Simulation summary

[r²SCAN+rVV10] orthorhombic YGaS3 [Ama2]: calculated layer band gap = 2.42 eV
[HSE06] hexagonal niobium diselenide [P63/mmc], layer: kind 2 of 2: calculated layer band gap = 0.80 eV
[r²SCAN+rVV10] monoclinic TaRhTe2 [P21/c]: calculated layer band gap = 0.25 eV, calculated layer least direct gap = 0.30 eV, calculated layer band gap with spin-orbit coupling = 0.24 eV
[r²SCAN+rVV10] orthorhombic Ag2Ti2P2S11 [Pnma]: calculated layer band gap = 0.88 eV, calculated layer least direct gap = 0.88 eV
[HSE06] rhombohedral germanium arsenide [R-3m]: calculated layer band gap = 1.92 eV
[HSE06] C10H14CuIS2 [C2/m]: calculated layer band gap = 3.24 eV
[HSE06] GdI3 [R-3]: calculated layer band gap = 3.91 eV
[r²SCAN+rVV10] Ba(NH3)2S2 [P-1]: calculated layer band gap = 1.88 eV, calculated layer least direct gap = 2.09 eV
[HSE06] orthorhombic SnGeSe2 [Pmc21]: calculated layer band gap = 1.60 eV
[HSE06] monoclinic GaSnIBr4 [C2/m]: calculated layer band gap = 3.39 eV
[r²SCAN+rVV10] monoclinic LiBH4·H2O [P21/c]: calculated layer band gap = 6.83 eV, calculated layer least direct gap = 6.86 eV
[r²SCAN+rVV10] monoclinic lithium ditellurite [P21/c]: calculated layer band gap = 4.17 eV, calculated layer band gap with spin-orbit coupling = 4.12 eV
[HSE06] trigonal germanium telluride [P3m1]: calculated layer band gap = 2.35 eV
[HSE06] monoclinic SrVI4 [C2/m]: calculated layer band gap = 3.83 eV
[r²SCAN+rVV10] rhombohedral Ba2SrZn2Ge2 [R-3m]: calculated layer band gap = 0.00 eV, calculated layer gap of one spin = 0.20 eV
[r²SCAN+rVV10] Bi [I4/mmm]: calculated layer band gap = 0.00 eV
[HSE06] monoclinic HfGe2F8 [C2/m]: calculated layer band gap = 6.50 eV
[HSE06] monoclinic IrAsS4 [C2/m]: calculated layer band gap = 1.37 eV
[HSE06] monoclinic C4H9CuNO3 [P21/c]: calculated layer band gap = 4.15 eV
[HSE06] rhombohedral SrPb3I8 [R-3m]: calculated layer band gap = 3.50 eV
[r²SCAN+rVV10] BaRhSi [P4/nmm]: calculated layer band gap = 0.00 eV
[HSE06] TlAcI [P-3m1]: calculated layer band gap = 0.80 eV
[HSE06] rhombohedral Mg3ZnBr8 [R-3m]: calculated layer band gap = 4.98 eV
[r²SCAN+rVV10] monoclinic Ag2PbOsCl8 [P2/m]: calculated layer band gap = 0.00 eV, calculated layer gap of one spin = 2.24 eV